Simulation summary

r2SCAN gives SiC (space group F-43m) (in tension along [111], other stresses relaxed) (remark: this method missed its lab check) an ideal strength in tension (first peak of the true stress vs. strain curve) of 48.3 GPa and a σ_ideal/E of 0.085.
LAK on r2SCAN geometries predicts that an In atom (bonded to 6 O; 3.61 Å from the defect) at an O vacancy (charge 0; the missing O was bonded to 2 In, 1 Ga and 1 Zn; nearest metals Ga at 1.6 Å, In at 1.9 Å, Zn at 2.0 Å, In at 2.3 Å and In at 3.6 Å) in InGaZnO₄ quenched into the amorphous state at 270 K ps⁻¹ (remark: such values missed their lab check, which had only other elements; a learned potential made the glass) has a C_Q(¹¹⁵In) of 107 MHz.
r2SCAN gives an O atom (bonded to 1 In, 2 Ga and 1 Zn at 1.86 to 2.19 Å) in non-crystalline In–Ga–Zn oxide with [In]:[Ga]:[Zn] = 3:1:2 (defect-free, quenched sample 1) (remark: such values missed their lab check; a learned potential made the glass; the sign means little, as η is near 1) a ¹⁷O C_Q of 3.19 MHz and an EFG asymmetry parameter η of 0.99.
rev-vdW-DF2//r2SCAN+rVV10 predicts that the reaction Ru(tmm)(CO)3 → C7H5O3Ru* + H* (by C-H scission; Ru(tmm)(CO)3 = tricarbonyl(trimethylenemethane)ruthenium) at a full inhibitor layer of methanethiol (bound by MeSH → CH3S* + ½ H2; 6.3 per nm²), less one molecule per cell, on pristine Ru(0001) (1.57 nm² cell) (remark: not checked against measurements; other bonds change too; the inhibitors move aside, over an unknown barrier) has an adsorbed-product state energy with respect to the isolated reactants of -0.22 eV.
ωB97M-V/SMD//B3LYP-D4 predicts that the aqueous oxidation of the Si-Si bond of Si(SiH3)(OH)2-SiH3 (a cluster model of silicon) by peracetic acid (3 further explicit waters, etchant at 1 mol/L, multistep oxidation) (remark: this method missed its lab check) has a Gibbs free energy of the reactant complex relative to the separated reactants at 25 °C of 12.1 kJ mol⁻¹, a free energy of TS1 with respect to the isolated reactants at 25 °C (Si–O formation with 3 H transfers) of 71.7 kJ mol⁻¹, a Gibbs free energy change for forming the intermediate adduct from the separated reactants at 25 °C of 45.1 kJ mol⁻¹, a Gibbs energy of the second transition state relative to the separated reactants (2 Si-O bonds form, Si-Si breaks and O-O breaks, 25 °C) of 76.2 kJ/mol and a Gibbs free energy of the product complex relative to the separated reactants at 25 °C of -536.7 kJ mol⁻¹.
LAK + Boltzmann transport with a constant mean free path gives AgLi (space group I4₁/amd, tetragonal) (r2SCAN structure) (remark: the same calculation in r2SCAN missed its lab check; the lattice has imaginary phonons at 295 K in one or more functionals; the mean Hall coefficient's sign depends on the scattering that is assumed) an apparent charge-carrier density from the modulus of the mean Hall constant at 295 K of 5.41 ×10²² cm⁻³ and a carrier Hall mobility normalised to a mean free path of 1 nm at 295 K of 1.10 cm2/V·s.
vdW-DF2 predicts that Ti(NMe2)4 adsorbed on θ-TaN(0001), with a full layer of NH in the places of the next N (coverage 1.12 per nm², intact) (remark: not checked against measurements; an idealized termination) has a binding energy to the surface (negative if bound) of -0.79 eV.
HSE06 predicts that V_O–2F complex near the interface of a-Al₂O₃ on a-In₃GaZn₂O₈ (0.4 Å into the amorphous Al2O3 from interface 2) (remark: one site in one model; shallow levels aren't counted; includes a wider rearrangement of the stack) has a stable charge state across the a-In₃GaZn₂O₈ band gap of 0.00 e.
CCSD(T)//ωB97X-D3(BJ) gives Cl⁺ fragment ion production via e⁻ + ScCl₃(CO) → ScCl₂(CO) + Cl⁺ + 2e⁻ in the gas phase (remark: not checked against measurements) a 0 K thermochemical threshold energy of 17.99 eV.
r2SCAN+rVV10 gives the (100) 180° DW in polar Pca21-phase Hf₀.₇₅Zr₀.₂₅O₂ (with the tetragonal pattern kept and the polar layers shifted by half a cell, cations ordered with one Zr in each 12-atom cell) (remark: not checked against measurements) an E_DW of 455.4 mJ/m², a rigid-wall hopping barrier for one step, O staying in its cation tetrahedron of 8.6 mJ/m², a 0 K critical field E_c for uniform domain wall translation without oxygen leaving its cation tetrahedron of 1.0 MV/cm, a polarization jump across the domain wall, O kept within its cation tetrahedron of 108.0 μC/cm2 and a domain-wall expansion (wall-normal) of 13 pm.
r2SCAN on r2SCAN+rVV10 geometries predicts that a Zr atom (in C6H20HfN3O3Zr; bonded to 3 O, and to 2 O of the surface) of the adsorbed product of the step Zr-O-H* + Hf(NMe2)4 → Zr-O-Hf(NMe2)3* + HNMe2 (earlier: ZrCl4 binds at O-H and loses Cl as HCl, then H2O replaces the grafted group's Cl with OH, releasing HCl (three times)) on α-cristobalite SiO2(101) with 4.9 single silanols per nm² (coverage 0.61 per nm²) (remark: the product may have lower forms; less sure, as electrons probably drifted into a level that the hole pulls down) has an atoms-in-molecules (AIM) charge on Zr with the core vacancy present and its charge counted of 2.67 e and an adsorbate Bader electron gain in the core-hole state (overstates charge transfer) of 0.30.
r2SCAN+rVV10 predicts that the reaction Br(g) → Br(surface) on bare NiAl(110) following bromine adsorption, 4.3 × 10¹⁴ cm⁻² Br added (0.92 nm² cell) (remark: this method missed its lab check) has an integral reaction energy at this coverage, averaged from zero coverage of -3.13 eV.
HSE06-D3(BJ)//r2SCAN+rVV10 gives the reaction GeH2C4H9* → GeH2* + H* + CH2C(CH3)2(g) (β-hydride elimination; the group's β H atom goes to a surface Si atom that is three or more bonds from its site) at the two atoms of one dimer (Si-GeH2C4H9 and Si-H) on otherwise clean Si(001)-2×1 (2.36 nm² cell) (remark: not checked against measurements) a ΔE to the non-interacting products (reaction energy) of 2.19 eV.
r2SCAN predicts that a Sr(Hf) center in monoclinic HfO₂ (space group P2₁/c, monoclinic) (net spin 2 μB at charge +2 and 1 μB at charge +1, in a metastable form at charge +2) (remark: one charge would lose its carrier to a band; depends on the cell's size) has a ΔQ (+2/+1) of 0.74 amu^½ Å and a maximum ionic displacement between the +2 and +1 charge states of 0.03 angstrom.
ωB97M-V//ωB97X-D3(BJ) predicts that the gas-phase dissociative ionization e⁻ + Ti(OMe)3 → Ti(OMe)2 + OCH3⁺ (rearranged) + 2 e⁻ (remark: not checked against measurements) has a 0 K thermochemical threshold energy of 11.72 eV.
PBEsol predicts that β-Mo₂N (remark: not checked against measurements; the lattice has imaginary phonons at 295 K in one or more functionals) has a total Fermi surface area, summed over both spins of 39.6 Å⁻², an average carrier speed at the Fermi level of 4.46 ×10⁵ m/s and an electronic density of states at the Fermi energy, N(E_F) of 0.744 states/(eV atom).
HSE06 on r2SCAN geometries gives an O atom (bonded to 4 In; 2.63 Å from the defect) at interstitial H (charge +1; as a hydroxyl; nearest metals Ga at 2.5 Å, Zn at 2.6 Å, In at 2.7 Å, In at 2.9 Å and In at 3.1 Å) in non-crystalline In–Ga–Zn oxide with [In]:[Ga]:[Zn] = 3:1:1 (remark: such values missed their lab check; a learned potential made the glass) a ¹⁷O C_Q of 2.02 MHz.
PBEsol on HSE06 geometries predicts that a La(Al) center in sapphire (Al₂O₃) (charge +1, spin 1/2, about C1 symmetry) has a total aluminum spin population of 0.00 electrons, a total lanthanum spin population of 0.04 electrons and a total oxygen spin population of 0.96 electrons.
harmonic transition-state theory on optB88-vdW//rev-vdW-DF2 gives dissociation of adsorbed CH₃CH into CH₂CH* and H* on Si-terminated TaSi₂(10-12) (remark: the same calculation in rev-vdW-DF2 missed its lab check on barriers) a log10(k_f/s⁻¹) at 200 °C of 5.9, a log10(k_f/s⁻¹) at 300 °C of 7.1, a log10(k_f/s⁻¹) at 400 °C of 7.9 and a base-10 logarithm of the per-site reverse rate constant in s⁻¹ at 300 °C and unit coverages of 7.6.
r2SCAN-D4//ωB97X-D3(BJ) predicts that the gas-phase ligand exchange TaCl5 + AlH(CH3)2 → TaHCl4 + Al(CH3)2Cl (remark: not checked against measurements) has a heat of reaction ΔH at 298 K of -48.0 kJ mol⁻¹.
scalar-relativistic r2SCAN gives an isolated Li⁰–Cs⁰ atom pair (lowest electronic state found, positive if the Cs end is positive) a dipole moment at a separation of 2.4 Å of 4.10 D, a dipole moment at a separation of 2.6 Å of 4.26 D, a dipole moment at a separation of 2.8 Å of 4.34 D and a dipole moment at a separation of 3 Å of 4.51 D.
PBEsol ΔSCF on r2SCAN+rVV10 geometries predicts that a Ru atom (in O3Ru; bonded to 3 O, and to Ge of the surface) of reacted RuO4 (split into O3Ru (on Ge and Si) and O (on Si)) on hydrogen-passivated Si₀.₅Ge₀.₅(100)-2×1 surface (one H on each dimer atom) (coverage 0.82 per nm²) (remark: its lab check passed, but had no case like this; one random arrangement of the alloy; its calibration, in a metal, may not carry over; other products may be lower; less sure, as electrons probably drifted into a level that the hole pulls down; less sure for a transition metal in a compound) has a Ru 3d5/2 BE (vs. E_vac of the adsorbate-free surface, one-point calibration to experiment) of 287.34 eV.
ωB97M-V/SMD//B3LYP-D4 predicts that the third transition state in the aqueous cleavage of the Si-N bond of Si(NH2)2F-NHSiH3 (a cluster model of silicon nitride) by HCl (3 further explicit waters, etchant at 1 mol/L, its parts already together, associative path; at this point: H transfer) has a Si(central)–N(leaving) Wiberg index of 0.62, an IAO net charge q(Si) of the central atom of 1.83 e and an IAO charge on the leaving N of -1.08 e.
PBEsol + Boltzmann transport with a constant mean free path gives PtSiZr (space group Pnma, orthorhombic) (r2SCAN structure, axes b < a < c) (remark: the same calculation in r2SCAN missed its lab check; the mean Hall coefficient's sign depends on the scattering that is assumed) an ordinary Hall coefficient R_0 at 295 K in a weak field parallel to a (negative for electron-like carriers) of -117 ×10⁻¹⁰ m³/C, an ordinary R_H at 295 K (H ∥ b, low-field limit, negative if electron-like) of 64.8 ×10⁻¹⁰ m³/C, an ordinary weak-field Hall coefficient at 295 K with the field along the c axis (negative for electron-like carriers) of 72.5 ×10⁻¹⁰ m³/C and an orientationally averaged weak-field ordinary Hall coefficient at 295 K of 6.88 ×10⁻¹⁰ m³/C.